Task: estimate the r2SCAN result for niobium replacing silicon at the carbon-core 90° Shockley partial basal dislocation in SiC (space group P6₃mc, #186) (4H polytype, Burgers vector 1/3⟨1-100⟩, line along ⟨11-20⟩, glide plane (0001), core structure: glide set, with the single-period reconstruction, one defect per 12.3 Å of line).
Answer: distance from Nb to its nearest atom (at the core, charge 0) 1.93 Å, Löwdin charge of Nb (at the core, charge 0) 1.14 e, Hirshfeld moment of Nb (at the core, charge 0) 0.07 μB, distance of its best site from the core's centre (charge 0) 1.5 Å and excess Voronoi volume of its best site in the clean core (charge 0) 2.1 %